Calculated properties

Task: estimate the r²SCAN result for W on Hf's site in HfB2 (P6/mmm).
Answer: Bader charge on W 0.98 e, W site moment, m(W) 0 μ_B, V$_{rel}$ -4.5 Å³, minimum W-B distance 2.49 angstrom and minimum W-Hf distance 3.13 angstrom

Task: estimate the r²SCAN result for an extra W atom in organosilicate glass (SiCOH) with CH2 as a quarter of its bridges (charge +1, mean over cells' lowest sites) (remark: the glass is a bond-switching model).
Answer: Bader charge of W 1.77 e and net spin magnetization 1.7 μ_B

Q: What does r²SCAN give for a W atom (bonded to 1 O at 2.16 Å and 8 W at 2.63 to 3.20 Å; 3.2 Å from the defect's centre; in the electrode's outer plane) at a W vacancy (in the electrode's outer plane) in a stack of W(110)/a-SiO$_{2}$/W(110) MIM structure with 1.8 added oxygen atoms per nm² (remark: one small model of the interface; the stack has a lower, rebuilt form)?
A: The ground-state QTAIM charge of W is 0.13 e.

Task: estimate the r²SCAN result for Ru-site W (WRu) in RuSi (Pm$\bar{3}$m, #221).
Answer: Bader charge on W -0.06 e, W site moment, m(W) 0 μ_B, V$_{rel}$ 2.3 Å³, minimum W-Si distance 2.52 angstrom and minimum W-Ru distance 2.98 angstrom